Simulation summary

When Co(BF4)2 (C2/c) is calculated with r2SCAN+U+rVV10, the magnetization M is 0.3 μ_B/atom.